bare Si(100), with buckled dimers (p(2×2)), surface Si atom (bonded to 3 Si, and to N of the adsorbate; 0.2 Å below the adsorbate-free surface's top heavy atom) beside intact adsorbed Sn(NMe2)4, coverage 0.85 per nm² / r2SCAN ΔSCF on r2SCAN+rVV10 geometries (remark: its lab check passed, but had no case like this; at best metastable, as a reacted form is lower) / core-level Si 2p3/2 binding energy (from the vacuum level of the adsorbate-free surface, calibrated to one measured line) 104.99 eV / core-level Si 2p3/2 binding-energy shift (relative to the substrate's own line) 0.74 eV / initial-state part of the Si 2p3/2 shift (relative to the substrate's own line) 0.68 eV / final-state (screening) part of the Si 2p3/2 shift (relative to the substrate's own line) 0.06 eV